First-principles data

otherwise clean AlAs(110), reaction Ga(C2H5)2* → GaC2H5* + H* + C2H4(g) (β-hydride elimination; the group's β H atom goes to a surface Al atom that is three or more bonds from its site) at two bonded surface atoms (Al-H and As-Ga(C2H5)2), 1.36 nm² cell by r2SCAN+rVV10 -> d(H–Al) at the TS (bond formed) 1.92 Å, TS bond length of the C–H bond that is cleaved 1.66 Å, TS bond length of the shorter of the two Ga–C bonds that are cleaved 2.10 Å, transition-state interatomic distance of the Ga–C bond broken in the reaction, larger of two values 2.42 Å, lower bound on ν‡ (imaginary mode, absolute value) 693 cm^-1